compound & system & method & remark & result \\
\hline
aqueous cleavage of the Si-H bond of SiH(SiH3)2-H (a cluster model of silicon) by OH⁻ with N(CH3)4⁺ & 3 further explicit waters, etchant at 1 mol/L, its parts already together, an alternative to the lowest path found, associative path & ωB97M-V/C-PCM//B3LYP-D4 & this method missed its lab check & Gibbs energy of activation at 25 °C taken as the largest increase from the reactants or any preceding minimum 72.2 kJ/mol \\
the aqueous cleavage of the Si-O bond of Si(OSiH3)2(SiH3)-OSiH3 (a cluster model of silicon's native oxide) by acid hydrolysis with H3O⁺ & 3 further explicit waters, etchant at 1 mol/L, associative path & LC-ωPBE-D3(BJ)/SMD//B3LYP-D4 & this method missed its lab check; probably too high, as the hydronium must stay beside the bond & Gibbs energy of activation at 25 °C taken as the largest increase from the reactants or any preceding minimum 96.0 kJ/mol; log10 of the Eyring rate constant per bond (s⁻¹) at 25 °C and 1 M etchant -4.0 \\
aqueous cleavage of the Si-O bond of Si(CH2NH2)(OH)2-OSiH3 (a cluster model of a low-k film or a silane's monolayer) by OH⁻ & 3 further explicit waters, etchant at 1 mol/L, associative path & ωB97M-V/C-PCM//B3LYP-D4 & this method missed its lab check & Gibbs energy of activation at 25 °C taken as the largest increase from the reactants or any preceding minimum 57.8 kJ/mol; log10 of the Eyring rate constant per bond (s⁻¹) at 25 °C and 1 M etchant 2.7 \\
OH⁻-mediated B–N bond scission in the SiBN model cluster B(OH)$_2$-NHSiH$_3$ in water & 3 further explicit waters, etchant at 1 mol/L, associative path & ωB97M-V/C-PCM//B3LYP-D4 & this method missed its lab check & Gibbs energy of activation at 25 °C taken as the largest increase from the reactants or any preceding minimum 59.4 kJ/mol; log10 of the Eyring rate constant per bond (s⁻¹) at 25 °C and 1 M etchant 2.4 \\
aqueous reaction Si(OH)F$_2$-NHSiH$_3$ + F⁻ (Si–N cleavage, SiN_x cluster model) & 3 further explicit waters, etchant at 1 mol/L, associative path & PBE0-D3(BJ)/SMD//B3LYP-D4 & this method missed its lab check; ωB97M-V's Si-N barriers are far below those from measured etch rates & ΔG‡ at 25 °C (maximum rise in G from the reactants or any prior on- or off-path minimum) 59.7 kJ/mol; log10 of the Eyring rate constant per bond (s⁻¹) at 25 °C and 1 M etchant 2.3 \\
NH$_3$-facilitated water attack on cluster-modeled SiO$_2$ (Si(OSiH$_3$)$_2$F-OSiH$_3$) with Si-O bond rupture in an aqueous medium & 3 further explicit waters, etchant at 1 mol/L, associative path & PBE0-D3(BJ)/SMD//B3LYP-D4 & this method missed its lab check & Gibbs energy of activation at 25 °C taken as the largest increase from the reactants or any preceding minimum 61.1 kJ/mol; log10 of the Eyring rate constant per bond (s⁻¹) at 25 °C and 1 M etchant 2.1 \\
Si–N bond scission in Si(NH$_2$)$_3$-N(CH$_3$)SiH$_3$, a molecular model of SiCN, via acidic hydrolysis with H$_3$O⁺ in water & 3 further explicit waters, etchant at 1 mol/L, associative path & LC-ωPBE-D3(BJ)/SMD//B3LYP-D4 & this method missed its lab check; probably overstates the barrier, as another protonated group would leave first; ωB97M-V's Si-N barriers are far below those from measured etch rates & Gibbs energy of activation at 25 °C taken as the largest increase from the reactants or any preceding minimum 64.3 kJ/mol; log10 of the Eyring rate constant per bond (s⁻¹) at 25 °C and 1 M etchant 1.5 \\
HF-mediated hydrolytic cleavage of the Si–Si bond of the silicon model cluster Si(SiH$_3$)$_2$(OH)-SiH$_3$ in water & 3 further explicit waters, etchant at 1 mol/L, associative path & PBE0-D3(BJ)/SMD//B3LYP-D4 & this method missed its lab check & Gibbs energy of activation at 25 °C taken as the largest increase from the reactants or any preceding minimum 126.8 kJ/mol; log10 of the Eyring rate constant per bond (s⁻¹) at 25 °C and 1 M etchant -9.4 \\
breaking of the Si-O bond in a cluster model of SiO$_2$, SiF$_3$-OSi(OSiH$_3$)$_3$, on reaction with H$_3$PO$_4$ in the aqueous phase & 3 further explicit waters, etchant at 1 mol/L, an alternative to the lowest path found, associative path & PBE0-D3(BJ)/SMD//B3LYP-D4 & this method missed its lab check & Gibbs energy of activation at 25 °C taken as the largest increase from the reactants or any preceding minimum 54.8 kJ/mol \\
aqueous oxidation of the Si-H bond of SiH(SiH3)2-H (a cluster model of silicon) by H2O2 with HCl & 3 further explicit waters, etchant at 1 mol/L, its parts already together, one-step oxidation & PBE0-D3(BJ)/SMD//B3LYP-D4 & this method missed its lab check & Gibbs energy of activation at 25 °C taken as the largest increase from the reactants or any preceding minimum 118.5 kJ/mol; decadic logarithm of the Eyring–Polanyi rate per bond in s⁻¹ at 25 °C with the pre-formed etchant complex at 1 mol dm⁻³ -8.0 \\
aqueous cleavage of the B-O bond of [B(OH)3-OSiH3]⁻ (a cluster model of borosilicate glass) by water & 3 further explicit waters, in pure water, dissociative path & DLPNO-CCSD(T)/CBS//B3LYP-D4 plus ωB97M-V/SMD solvation & this method missed its lab check & Gibbs energy of activation at 25 °C taken as the largest increase from the reactants or any preceding minimum 45.2 kJ/mol; log10 of the pseudo-first-order Eyring rate constant per bond in s⁻¹ at 25 °C in pure water 4.9 \\
Ge–Si bond oxidation in Ge(SiH$_3$)(OH)$_2$-SiH$_3$ (SiGe model cluster) by aqueous HO$_2$⁻ & 1 further explicit water, etchant at 1 mol/L, an alternative to the lowest path found, multistep oxidation & r2SCAN-D4/SMD//B3LYP-D4 & this method missed its lab check; rough, as a constrained structure stands in for a saddle; with so few waters the separated reactants lie too high, so the etchant seems too reactive; ωB97M-V's barriers for Ge and SiGe are far above those from measured etch rates & Gibbs energy of activation at 25 °C taken as the largest increase from the reactants or any preceding minimum 20.4 kJ/mol \\